Simulation summary

[DFT (r2SCAN)] Sc2Co2Sn2C (space group C2/m), 119Sn Mössbauer spectrum: Sn IS vs. CaSnO3 or SnO2 = 1.86 mm/s, quadrupolar splitting for Sn = 1.18 mm/s, Vzz(Sn) = -14.2 ×10²¹ V/m², ηQ(Sn) = 0.12